1. clean Cu(111), reaction Ru(dmpd)2 → C14H21Ru* + H* (by C-H scission; Ru(dmpd)2 = bis(2,4-dimethylpentadienyl)ruthenium) at a full inhibitor layer of aniline (bound by aniline → C6H6N* + ½ H2; 5.4 per nm²), less one molecule per cell,, 1.48 nm² cell: r2SCAN+rVV10 Bader charge of the reacting Cu atom at the transition state 0.04 e, Bader charge of the reacting C atom at the transition state -0.09 e, Bader charge of the reacting H atom at the transition state -0.15 e